Calculated properties

When W solute at the Rh Σ5(210)[001] STGB (fcc) (with 1.24 solute atoms per square nanometre) is calculated with DFT-r2SCAN (remark: this method missed its lab check), the segregation energy from its most stable site in bulk Rh (negative if bound) (most stable site) is -0.07 eV.
When BF3 adsorbed on amorphous Si3N4 with 4.3 NH2 and 4.3 NH per nm² (coverage 0.86 per nm², intact) is calculated with r2SCAN+rVV10 (remark: one small patch, and a learned potential made the glass; the surface is metastable, as it has a lower form), the shortest bond from adsorbate B to surface N is 1.63 Å and the largest change in B-F bond length on adsorption is 0.078 Å.
When randomly distributed Pd vacancies in Pd₂Si (palladium silicide) [#189] (3.2 defects per 100 lattice sites, i.e. 5% of the Pd sublattice, static lattice, directionally averaged) is calculated with LDA + Kubo-Greenwood on PBEsol geometries (remark: not checked against measurements; the extrapolation to zero broadening is over 20% unsure; part may come from the host's own distortion), the residual resistivity is 27.5 μΩ cm and the residual resistivity per defect concentration is 8.7 μΩ cm per % of sites.
We ran r2SCAN-D4/SMD//B3LYP-D4 on HCl attack on an InCl₂(H₂O)-PH₂ cluster representing InP with In–P bond rupture in aqueous medium (route starting with metal binding of the new group, in 1 M pre-associated etchant with 3 extra explicit solvent waters) (remark: this method missed its lab check; the change with temperature is unreliable; the metal has fewer neighbors than in many solids, so may react far more easily than its film; the metal may hold too few waters; ωB97M-V's barriers on metals are below measured ones) and found that its log10 of the Eyring rate per bond in s⁻¹ (80 °C, 1 mol/L of preassociated etchant) is 6.8.
When (benzene)(1,3-cyclohexadiene)ruthenium adsorbed on a full inhibitor layer of bis(dimethylamino)dimethylsilane (bound by SiMe2(NMe2)2 → SiC6H17N2* + ½ H2; 1.9 per nm²) on clean Ru(0001) (cell footprint 1.57 nm², gas pressure set to 10 Pa) is calculated with transition-state theory on optB88-vdW//r2SCAN+rVV10 (remark: not checked against measurements; with estimated vibrations), the log10 of the equilibrium fractional coverage by the intact molecule, ignoring reactions (250 °C) is -6.2.
When MoS₂ (2H, freestanding monolayer, 2% biaxial tension) with Re in place of one Mo atom is calculated with dielectric-dependent range-separated hybrid r2SCAN (remark: depends on the cell's size; such values missed their lab check), the transition level above valence band (+1/0) is 1.41 eV, the transition level below conduction band (+1/0) is 0.83 eV and the transition level relative to the vacuum level (+1/0) is -5.10 eV.
When wurtzite GaN with Y on 16.7% of the cation sites ((0001) film at +3% biaxial strain, one quasi-random Ga40Y8N48 cell, uniform polarization reversal through the layered hexagonal structure) is calculated with DFT-r2SCAN (remark: the same calculation in r2SCAN+rVV10 missed its lab check; real films switch at far lower fields), the intrinsic coercive field from the path's steepest slope (forward) is 28.1 MV/cm and the intrinsic coercive field from the path's steepest slope (backward) is 28.3 MV/cm.
We ran HSE06-D3//r2SCAN+rVV10 on adsorption system of HfI₄ on hydroxylated Al₂O₃(0001) (α phase), 15.3 bridging OH nm^-2 (coverage 0.73 × 10¹⁴ cm⁻², molecular state) (remark: not checked against measurements) and found that its adsorption energy (negative if bound) is -3.44 eV.